First-principles data

Compound & Symmetry & Case & Theory & Remark & Result & experiment \\
\hline
Mg$_3$MoO$_6$ & R3 & - & DFT-r2SCAN & - & mean atomic volume 10 Å³/atom & - \\
Ca$_5$Au$_2$Sb & I4/mcm & - & DFT-r2SCAN & - & bulk modulus 39 GPa & - \\
BaCu & P6$_3$/mmc & - & DFT-PBEsol & - & ΔH$_f$ 0.0 eV/atom & - \\
monoclinic NiP$_2$ & C2/c & spin-restricted & DFT-r2SCAN & - & theoretical density 4.54 g/cm^3; E$_{coh}$ 4.22 eV/atom & NiP2 (C2/c): density = 4.62 g/cm³ \\
GeSi17C18 & Pm & (010) surface & r2SCAN+rVV10 & - & ionization energy (IE) calculated with a semilocal XC functional 5.94 eV; depth of the conduction band minimum below the vacuum level in semilocal DFT 3.47 eV & - \\
V$_{12}$Al$_3$C$_8$ & P6$_3$/mcm & - & DFT-r2SCAN & - & formation energy E$_f$ of the most favorable swap defect between two different elements 2.58 eV & - \\
TiCoGa$_5$ & P4/mmm & (113) face, spin-restricted & DFT-r2SCAN & - & surface energy 1.1 J m⁻² & - \\
TlYZnS$_3$ & Cmcm & (010) face & DFT-r2SCAN & - & ionization energy (IE) calculated with a semilocal XC functional 4.80 eV; depth of the conduction band minimum below the vacuum level in semilocal DFT 2.05 eV & - \\
Ir$_2$SnAs$_4$Te & Pnnm & (100) face & DFT-r2SCAN & - & surface energy 1.0 J m⁻² & - \\
SrB$_2$Se$_4$ & P2$_1$/c & - & DFT-HSE06 & - & calculated band gap 3.1 eV & - \\
CsNO$_3$ & R3m & - & r2SCAN+rVV10 & - & bulk modulus 20 GPa & CsNO3 (P31): bulk modulus = 19.2 GPa \\
Cu2Fe3S10 & P1 & - & DFT-r2SCAN & the magnetic order is undecided & total magnetic moment per atom 0.1 μB/atom & - \\